Calculated properties

Calculations on C₃NbTi₂ (P3̄m1) with WC yield a ΔEf of -0.85 eV/atom. Calculations on C₂TiW (P6̄m2) with r2SCAN yield a ΔEf of -0.27 eV/atom.